DFT results

PET-OMAD-S (machine-learned potential) gives CaInAs (P-62m, no. 189) a lowest ω_opt(Γ) (< 0 if imaginary) of -59.04 1/cm.